r2SCAN+rVV10 predicts that Ag2Ba2AsP in P-6m2 has a u_rms of P along c at 298 K of 0.123 Å and a u_rms,⊥c(P, 298 K) of 0.086 Å.